Computed values

We ran PBEsol on HSE06 geometries on substitutional W on the Hf site next to a native O interstitial in m-hafnium(IV) oxide (charge -1, spin 1/2, about C1 symmetry) and found that its sum of Hf atomic spin populations is 0.04 electrons, its sum of O atomic spin populations is 0.25 electrons and its sum of W atomic spin populations is 0.70 electrons.
When substitutional Sr on the Hf site next to substitutional Sr on the Hf site in ordered Hf0.5Zr0.5O2 (Pc, #7) (polar orthorhombic phase, Hf and Zr in alternate (001) planes, charge -1, spin 1/2, about C1 symmetry) is calculated with HSE06 (remark: this charge is never the stable one), the sum of Hf atomic spin populations is -0.02 electrons, the sum of O atomic spin populations is 1.00 electrons, the sum of Sr atomic spin populations is 0.03 electrons and the sum of Zr atomic spin populations is -0.01 electrons.
When Ti on Hf's site next to a vacancy of O in HfSiO4 (I41/amd) (charge +1, spin 1/2, about Cs symmetry) is calculated with PBEsol on HSE06 geometries, the sum of Hf atomic spin populations is 0.04 electrons, the sum of O atomic spin populations is 0.10 electrons, the sum of Si atomic spin populations is 0.01 electrons and the sum of Ti atomic spin populations is 0.86 electrons.
When substitutional Hf on the Si site next to substitutional N on the O site in alpha-quartz silicon(IV) oxide (charge +1, spin 1, about C1 symmetry) is calculated with r²SCAN on HSE06 geometries, the sum of Hf atomic spin populations is -0.03 electrons, the sum of N atomic spin populations is 1.82 electrons, the sum of O atomic spin populations is 0.20 electrons and the sum of Si atomic spin populations is 0.01 electrons.
When Hf on La's site next to a vacancy of La in hexagonal La2O3 (P-3m1) (charge -3, spin 1/2, about C1 symmetry) is calculated with PBEsol on HSE06 geometries (remark: not fully relaxed; probably depends on the cell's size), the sum of Hf atomic spin populations is 0.01 electrons, the sum of La atomic spin populations is 0.55 electrons and the sum of O atomic spin populations is 0.44 electrons.
When substitutional Hf on the Si site next to substitutional Hf on the Si site in β-trisilicon tetranitride (charge -1, spin 1/2, about C1 symmetry) is calculated with r²SCAN on HSE06 geometries, the sum of Hf atomic spin populations is 0.56 electrons, the sum of N atomic spin populations is 0.30 electrons and the sum of Si atomic spin populations is 0.14 electrons.